HfZrCo2Ni2In2 (P-4m2) was studied in HSE12s, where its net spin moment equals 0.64 μB per atom.

The (110) surface of Co2AgAl3 (P4/mmm) (4.0 Å film) was studied in HSE06, where its net spin moment equals 0.54 μB per atom.

Within PBEsol, the (100) surface of FePtCu (Imm2) (6.7 Å film) is found to have a net spin moment of 1.13 μB per atom.

Within r2SCAN+D3(BJ), VPtS2Se2 (C2/m) is found to have a net spin moment of 0.19 μB per atom.

The (1 0 1) surface plane of tetragonal EuFe2Si2 (I4/mmm) (thickness t = 3.6 Å) was studied in HSE06, where its net spin moment equals 2.20 μB per atom.

Within HSE06, the (11-20) surface plane of rhombohedral Fe5Pt (R-3m) (thickness t = 7.7 Å) (remark: not the ground state) is found to have a net spin moment of 2.67 μB per atom.

Within PBEsol, the (10-10) surface of CoPt (P-3m1) (6.9 Å film) (remark: doubtful: the cells may differ in a second way, such as a distortion that only some of them made, so their differences needn't come from the stated change) is found to have a net spin moment of 1.09 μB per atom.

Within r²SCAN, the (11-20) surface plane of trigonal BrEu2H3 (P-3m1) (thickness t = 5.9 Å) is found to have a net spin moment of 2.33 μB per atom.

Within HSE06, a thin film exposing the (0001) face of Pd3Rh2 (slab thickness ca. 11 Å, Miller indices {111} in the underlying cubic lattice, Co substitution at the outermost Rh positions) is found to have a net spin moment of 0.97 μB per atom.

The (0001) surface of Co2Pt3Ni (P-3m1) (19.3 Å film) was studied in PBEsol, where its net spin moment equals 0.90 μB per atom.

Within HISS, a thin film exposing the (110) face of Pd5Pt4Zn4 (around 14 Å in thickness, indices relative to the ordered structure's axes, outermost Pt exchanged for Ir) is found to have a net spin moment of 0.18 μB per atom.

Within PBEsol, CrAsTe (Pca21) is found to have a net spin moment of 1.00 μB per atom.